Simulation summary

formula  case  method  remark  stable charge state across the a-Si3N4 band gap [e]
regular Si atom (as a self-trapping site) near the interface of SiO2 on Si3N4  0.8 Å from interface 2 in a-SiO2, coordinated by 1 N and 3 O  HSE06 hybrid DFT  one site in one model; shallow levels aren't counted  0.00